Simulation summary

We ran HSE06+D3 on GeAs2 [Pbam] and found that its magnetic moment is 0.00 μB/atom.
We ran hybrid DFT (HSE06) on zirconium aluminum nitride (Zr5Al3N) [P6_3/mcm] and found that its calculated energy gap is 0.00 eV.
We ran the study of a defect (r2SCAN, against HSE06's band edges) on a gallium-on-phosphorus substitution (Ga_P) in Be2Sn2AsP3 [C2] and found that its defect formation enthalpy at mid-gap EF under the growth conditions most favourable to the defect is 2.23 eV and its mid-gap defect formation energy minimised over sites and allowed chemical potentials is 2.21 eV.
When a neutral missing gallium atom (v_Ga) in CuPt-ordered GaAlAs2 is calculated with DFT (r2SCAN), the change in net spin moment caused by a single vacancy is 1.67 Bohr magnetons.
When lithium barium phosphide (LiBaP) [P6_3/mmc] is calculated with hybrid DFT (HSE06), the calculated minimum direct energy gap is 1.69 eV and the calculated band gap with SOC is 1.65 eV.
When YbBi2 [Cmcm] is calculated with r2SCAN+rVV10, the ΔEf is -0.65 eV/atom.
When Ti6PdGaN2 [Amm2] is calculated with DFT (r2SCAN), the mean atomic volume is 13.6 Å^3/atom.
We ran DFT (r2SCAN) on strontium uranium oxide (Sr6UO8) [Fm-3m] and found that its crystal density is 5.49 g cm⁻³, its formation energy ΔEcp relative to the most competing phases is 63 meV atom⁻¹ and its cohesive energy Ec is 5.68 eV/atom.
We ran DFT (r2SCAN) on intermetallic RhCu4 [R-3m] and found that its shear modulus of elasticity is 71 GPa and its modulus of elasticity is 189 GPa.
When double perovskite Ba2MgMoO6(100) (slab: large) is calculated with DFT (r2SCAN), the energy of adsorption of OH (r²SCAN meta-GGA) is 0.457 eV.
When LaCuTeS [P21/c] is calculated with DFT (r2SCAN), the shear modulus of elasticity is 34 GPa and the modulus of elasticity is 88 GPa.
When AgGa(SO4)2 [C2/m] is calculated with r2SCANh, the calculated minimum direct energy gap is 4.84 eV, the crystal density is 4.16 g cm⁻³ and the formation energy ΔEcp relative to the most competing phases is -2 meV atom⁻¹.